Calculated properties

## amorphous InGaZnO4 with a surface OH density of 6.9 nm⁻², band of the Ga-O stretch of O bonded to Ga, In and Zn (mixed with the Zn-O stretch of O bonded to two Ga and two Zn; one mode per cell) at the reacting site after the step O-H* + ZnEt2 → O-ZnEt* + C2H6, cell area 1.2 nm²
rev-vdW-DF2 results
remark: not checked against measurements; one small patch, and a learned potential made the glass; the product may have lower forms; less sure, as it couples to atoms that were held
infrared intensity I⊥ (per cell, field perpendicular to the surface plane): 17 km/mol

## wurtzite GaN (P63mc), O on N's site next to a vacancy of Ga, net spin 2 μB at charge 0 and 1 μB at charge -1
HSE06 results
remark: the spin is unsure; such values missed their lab check
E_rel (q = 0, from the q = -1 geometry): 0.50 eV
Huang–Rhys S of the final charge state 0 after a vertical transition at the geometry of charge state -1: 12
effective vibrational energy ħΩ of the charge 0 state along the 0/-1 configuration coordinate: 35 meV
E_rel (q = -1, from the q = 0 geometry): 0.57 eV
Huang–Rhys S of the final charge state -1 after a vertical transition at the geometry of charge state 0: 13
effective vibrational energy ħΩ of the charge -1 state along the 0/-1 configuration coordinate: 37 meV

## GaAlAs2 (P-4m2) doped with beryllium to 3.4×10²⁰ cm⁻³ (3.12% of the aluminum sites), neutral dopants arranged periodically in an ordered alloy, fixed undoped r2SCAN cell, without spin-orbit interaction
r2SCAN results
remark: not checked against measurements
Fermi level position below the valence band maximum: 0.122 eV
Fermi level position below the conduction band minimum: 1.547 eV

## hydroxylated monoclinic ZrO2(001), with 7.5 bridging OH per nm², after replacing 1.9 OH per nm² by F, 1.07 nm² cell
HSE06//r²SCAN+rVV10 results
modification-induced vacuum level shift, measured against the potential deep inside the slab: 0.31 eV

## transition state for P diffusion into Si-terminated CoSi2(111), P coverage 2.0 atoms/nm², between the most stable subsurface sites at depths of up to 2.58 Å and 2.58–5.16 Å
rev-vdW-DF2 results
remark: a whole plane shifted sideways, so it may depend on the slab's size; the saddle leads to a state with a displaced host atom
largest shift in a host atom's position: 0.82 Å
elastic energy of the host crystal: 3.64 eV

## gaseous SnH2F2, name: difluorodihydridotin
binary-encounter-Bethe (BEB) theory on G0W0 levels//ωB97X-D3(BJ) results
remark: not checked against measurements
electron-impact ionisation rate coefficient for Maxwellian electrons at kT = 2 eV: 3.7e-17 m³/s
electron-impact ionisation rate coefficient for Maxwellian electrons at kT = 3 eV: 5.2e-16 m³/s
electron-impact ionisation rate coefficient for Maxwellian electrons at kT = 5 eV: 5e-15 m³/s
electron-impact ionisation rate coefficient for Maxwellian electrons at kT = 10 eV: 3.4e-14 m³/s

## Si(100)-2×1 saturated with one NH2 and one H per dimer (NH2 groups aligned on one side of the row), band of the symmetric C-H stretch of CH3 bonded to N (3 modes per cell) at the reacting site after the step N-H* + Hf(NEtMe)4 → N-Hf(NEtMe)3* + HNEtMe, cell area 1.2 nm²
r²SCAN+rVV10 results
remark: not checked against measurements; the product may have lower forms
infrared intensity I⊥ (per cell, field perpendicular to the surface plane): 98 km/mol

## disilicon dinitride oxide, PKA on the N sublattice, sinoite lattice with c < b < a, 3-fold Si-coordinated site, cell size 200 atoms, temperature 0 K, [0.24 -0.08 -1] knock-on, 35° off the vector to a bonded neighbour, Si atom 1.4 Å ahead with a lateral offset of 1.0 Å, one simulation with 20.6 eV transferred to the struck atom
r²SCAN molecular dynamics results
minimum O–Si distance reached in the cell: 1.48 Å
minimum Si–Si distance reached in the cell: 2.39 Å

## elementary step CH3OH* → CH3O* + H* on F-covered Rh(111) with 11.9 preadsorbed F atoms per nm², surface cell area 1.01 nm²
RPBE//rev-vdW-DF2 results
remark: not checked against measurements
reaction energy for separately adsorbed reactants and products: 1.65 eV

## gaseous Al2(C8H15N2)2(Et)4 in the saturated vapor over solid Al2(C8H15N2)2(Et)4 (C8H15N2 has SMILES CCC(C)N=C1CCC[N-]1), P21/c phase, molecular solid, 2 formula units in each primitive cell
r²SCAN-D4//rev-vdW-DF2 results
remark: the same calculation in rev-vdW-DF2 missed its lab check on differences between like compounds; melting and decomposition are ignored; this method overstates metal-organics' vapor pressures, on average over tenfold
vapour-phase mole fraction at the temperature where the vapour pressure reaches 1 Torr: 0.0028

## the reaction Ir(CH2CHCH2)(CO)3* → Ir(CH2CCH2)(CO)3* + H* on Ir(111) precovered with 7.4 O per nm², 1.61 nm² cell
harmonic transition-state theory on r²SCAN+rVV10//rev-vdW-DF2 results
remark: the same calculation in rev-vdW-DF2 missed its lab check on clean surfaces' barriers; a ligand is bound by another atom than usual; an adsorbed state may be short-lived; the barrier may be far too high, as the path may not begin at the reactant's lowest pose; may be too fast, as any rise to the separated fragments isn't counted
log10 of the rate constant of the forward reaction in s⁻¹ at 200 °C: 6.9
log10 of the rate constant of the forward reaction in s⁻¹ at 300 °C: 8.0
log10 of the rate constant of the forward reaction in s⁻¹ at 400 °C: 8.9

## HfZrO4 (Pc), Ta on Hf's site next to Y on Hf's site, an ordered alloy, in its lowest form at each charge
HSE06 results
remark: not checked against measurements
defect relaxation volume for q = 0: 3.4 Å³
slope of the defect formation energy versus biaxial strain in the (001) plane (tensile positive) for charge state 0: -61 meV/%
∂E_form/∂ε for [100] uniaxial loading with free lateral relaxation, tensile strain positive, charge 0: -20 meV/%

## electron-induced heterolytic cleavage (SiCl3)2O → SiCl3OSiCl2⁺ + Cl⁻ with isomerization of the cation in the gas phase, parent molecule: hexachlorodisiloxane
CCSD(T)//ωB97X-D3(BJ) results
remark: not checked against measurements
thermodynamic energy threshold E_thr at 0 K: 8.45 eV

## amorphous Ga-Zn mixed oxide with a molar Ga-to-Zn ratio of 5:1, Ga atom (bonded to 4 O at 1.81 to 1.88 Å) (the 3rd highest in coupling of 4 such), quenched structure 6, no defects
r2SCAN results
remark: such values missed their lab check; a learned potential made the glass
NQCC C_Q for Ga-71: 13.4 MHz
quadrupolar asymmetry parameter ηQ: 0.13

## rutile tin dioxide, Rh-on-Sn substitution (Rh_Sn), energetically preferred configuration in each charge state
HSE06 results
remark: not checked against measurements
transition level ε(0/-1) measured from the VBM: 2.21 eV
dε(0/-1)/dP, referenced to the VBM: 19 meV/GPa
pressure coefficient of EC − ε(0/-1): 36 meV/GPa

## clean (010) surface of β-Ga2O3, C atom (in C4H10AlO; bonded to 3 H and Al) of reacted AlMe2(OiPr) (split into C4H10AlO (on Ga and O) and CH3 (on Ga)), coverage 0.73 × 10¹⁴ cm⁻²
r²SCAN+rVV10 results
remark: the surface is metastable, as it has a lower form; other products may be lower
C-H bond length (min): 1.09 Å
longest C–H bond length: 1.10 Å
length of the C–Al bond: 1.95 Å
perpendicular height above the outermost heavy atom of the adsorbate-free substrate: 2.8 Å

## W on Si's site near the interface of SiO2 on Si(001) (model 3), 1.4 Å into the amorphous SiO2 from interface 2, at a site bonded to 4 O, Fermi level at the VBM of Si, against bcc W and Si
HISS results
remark: one site in one model; not converged with the cell's size; a hybrid's energy for a metal is a doubtful reference; not checked against measurements
ΔHf (q = +2): 5.63 eV

## β-ZrF4 (100) surface, ligand transfer F* + CH3COOH → CH3COO* + HF, which hands CH3COO to a top Zr atom (originally bonded to 6 F), 1.54 nm² surface cell
HSE06-D3(BJ)//r²SCAN+rVV10 results
remark: not checked against measurements
E_ads before reaction (negative = bound): -1.62 eV
ΔE_rxn (separated reactants → adsorbed products, before desorption): -0.54 eV
energy of the separated products relative to the separated reactants, in the most stable surface configuration found: -0.69 eV

## solid Fe(C7H5Cl2)(C5H5) (C7H5Cl2 has SMILES ClC(Cl)=C[c-]1cccc1), P21/c phase, molecular solid, 4 formula units in each primitive cell
rev-vdW-DF2 results
mean Fe–C bond distance: 2.036 Å
shortest intermolecular carbon–hydrogen contact distance: 2.62 Å
shortest intermolecular chlorine–hydrogen contact distance: 2.76 Å
nearest H–H distance between neighbouring molecules: 2.19 Å

## solid Ti(C11H21Si2)2(NH2) (C11H21Si2 has SMILES C[Si](C)(C)c1cc[c-]([Si](C)(C)C)c1), P21/c phase, molecular solid, 4 formula units in each primitive cell
r²SCAN-D4//rev-vdW-DF2 results
remark: the same calculation in rev-vdW-DF2 missed its lab check on differences between like compounds
static-lattice sublimation energy: 131.2 kJ/mol
molar enthalpy of sublimation at T = 298 K, taken as the electronic sublimation energy minus 2RT: 126.3 kJ/mol
D4 dispersion contribution to the static sublimation energy: 98.4 kJ/mol

## surface reaction Al(N(CH3)2)F2(ads) → Al(N(CH3)2)F(ads) + F(ads) on aluminum-terminated Ni2Al3(10-11)
r²SCAN+rVV10//rev-vdW-DF2 results
remark: this method puts whole depositions too far uphill
reaction energy for separately adsorbed reactants and products: 0.35 eV

## cleavage of the Si–O bond by H3PO4 in water for the Si(OH)3-OSi(OH)2F cluster model of SiO2, 1 M etchant, 3 more waters treated explicitly, associative channel, distinct from the lowest-lying path found
LC-ωPBE-D3(BJ)/SMD//B3LYP-D4 results
remark: this method missed its lab check
Gibbs free energy barrier at 25 °C (largest rise from the reactants or any preceding minimum): 74.7 kJ/mol

## α-cristobalite SiO2(101) surface with 4.9 Si-CH3 groups per nm², O atom (in O4Ru; bonded to Ru; one of 2 alike) of reacted RuO4 (turned into CH3O4Ru (with CH3 from the slab, on Si)), coverage 0.61 × 10¹⁴ cm⁻²
HSE06 ΔSCF on r²SCAN+rVV10 geometries results
remark: its lab check passed, but had no case like this; other products may be lower; less sure, as electrons probably drifted into a level that the hole pulls down
O 1s BE (vs. E_vac of the adsorbate-free surface, one-point calibration to experiment): 537.05 eV
O 1s binding energy shift relative to the substrate peak: 0.30 eV

## zinc blende ZnSe, Cr-on-Zn substitution (Cr_Zn), spin magnetic moments of 4 and 5 μB in charge states 0 and -1, respectively
HISS results
ΔQ (0/-1): 2.53 amu^½ Å
maximum atomic displacement between charge states 0 and -1: 0.09 Å

## baddeleyite-type hafnium oxide, Y–Nb defect pair (Y_Hf–Nb_Hf), -1 charge state, S = 1/2, symmetry close to C1
r²SCAN on HSE06 geometries results
total spin population on the Hf atoms: 0.06 electrons
total spin population on the Nb atoms: 0.74 electrons
total spin population on the O atoms: 0.20 electrons
total spin population on the Y atoms: 0.00 electrons

## amorphous phase of In-Ga-Zn-O with 3:2:1 cation stoichiometry, 11 O atoms (those within 4 Å of the defect) at an O vacancy (charge 0; the missing O was bonded to 2 In and 2 Ga; nearest metals Ga at 1.7 Å, Ga at 1.8 Å, In at 2.0 Å, In at 2.4 Å and In at 3.5 Å)
r2SCAN results
remark: not checked against measurements; a learned potential made the glass; includes a lasting rearrangement of the glass
average initial-state O 1s core-level binding energy shift relative to the same atoms in the defect-free structure: 0.27 eV

## Pbca-type antipolar HfO2 with a cation-site Y fraction of 6.25% and a compensating O-site vacancy fraction of 1.56%, dopants filled successively into adjacent cation planes normal to the polar-phase c axis, no external stress, supercell composition Hf30Y2O63
r²SCAN+rVV10 results
volume per cation: 33.23 Å³

## amorphous In-Zn mixed oxide with a molar In-to-Zn ratio of 1:2, O atom (bonded to 1 In and 3 Zn; 3.23 Å from the defect) at interstitial H (charge -1; as H on metal; nearest metals Zn at 1.6 Å, In at 2.2 Å, Zn at 2.4 Å, In at 3.1 Å and Zn at 3.1 Å)
HSE06 on r²SCAN geometries results
remark: such values missed their lab check; a learned potential made the glass; usually not the lowest form at this charge
¹⁷O quadrupole coupling constant (C_Q): -0.78 MHz

## (CH3)3CNH2 adsorbed at Ru(0001) with 1.9 nm⁻² of pre-adsorbed chd, 1.59 nm² cell, chd: 1,3-cyclohexadiene
optB88-vdW//rev-vdW-DF2 results
remark: the same calculation in rev-vdW-DF2 missed its lab check on clean surfaces; the clean surface's cell may differ in width
change in adsorption energy relative to the clean surface (positive = weaker binding): 0.23 eV

## bare Co(0001), surface Co atom (bonded to H and 9 Co, and to B of the adsorbate; 0.1 Å above the adsorbate-free surface's top heavy atom; one of 2 alike) beside the adsorbed product of the step BH3 → BH2* + H*, coverage 1.19 per nm²
r²SCAN on r²SCAN+rVV10 geometries results
remark: the product may have lower forms
ground-state q_Bader(Co): 0.07 e
atoms-in-molecules (AIM) charge on Co with the core vacancy present and its charge counted: -0.04 e
ground-state local spin moment of Co: 1.63 μB
spin moment on the cobalt atom in the core-hole final state: 0.32 μB
initial-state Co 2p3/2 CLS range over like atoms (max − min): 0.13 eV

## layered hexagonal (held flat) AlN with Mg on 16.7% of the cation sites and Hf on 16.7% of the cation sites, clamped to the wurtzite phase's (0001) plane at +3% biaxial strain, one quasi-random Al32Mg8Hf8N48 cell
r²SCAN+rVV10 results
N effective coordination number: 4.2
mean bond distance of N to its bonded neighbours: 1.962 Å

## rhenium (P6_3/mmc), pure shear stress on the (0001) plane in the [2-1-10] direction
r2SCAN results
remark: in r2SCAN the structure is unstable, or nearly so, even before it's strained
min. Re-Re distance at max. stress (neighbors defined at zero strain): 2.63 Å
largest separation of initially neighboring rhenium atoms at the highest stress reached: 2.91 Å